indium zinc oxide (amorphous, 1 In per 2 Zn), Zn atom (bonded to 4 O at 1.96 to 2.04 Å) (the higher in coupling of 2 such), pristine, quenched model 4 by r²SCAN with semicore states (remark: such values missed their lab check; a learned potential made the glass) → quadrupole coupling C_Q of ⁶⁷Zn 19.7 MHz
gallium zinc oxide (amorphous, 1 Ga per 5 Zn), Zn atom (bonded to 4 O; 3.86 Å from the defect) at an O vacancy holding two H (charge +2; as one H on metal and a hydroxyl; the missing O was bonded to 4 Zn; nearest metals Zn at 1.9 Å, Zn at 1.9 Å, Zn at 2.3 Å, Zn at 2.9 Å and Zn at 3.1 Å) by HSE06 on r²SCAN geometries (remark: such values missed their lab check; a learned potential made the glass) → quadrupole coupling C_Q of ⁶⁷Zn 20.9 MHz
indium zinc oxide (amorphous, 1 In per 5 Zn), Zn atom (bonded to 4 O; to 5 O without the defect; 3.50 Å from the defect) at interstitial H (charge -1; as H on metal; nearest metals Zn at 1.7 Å, Zn at 1.7 Å, Zn at 2.6 Å, In at 2.6 Å and In at 3.3 Å) by HSE06 on r²SCAN geometries (remark: such values missed their lab check; a learned potential made the glass; usually not the lowest form at this charge) → quadrupole coupling C_Q of ⁶⁷Zn 19.3 MHz
amorphous Ga-Zn oxide (Ga:Zn = 1:2), Zn atom (bonded to 4 O; 2.72 Å from the defect) at an O vacancy (charge 0; the missing O was bonded to 1 Ga and 3 Zn; nearest metals Zn at 1.4 Å, Ga at 1.7 Å, Zn at 2.5 Å, Zn at 2.7 Å and Zn at 2.8 Å) by HSE06 on r²SCAN geometries (remark: such values missed their lab check; a learned potential made the glass) → quadrupole coupling C_Q of ⁶⁷Zn 26.8 MHz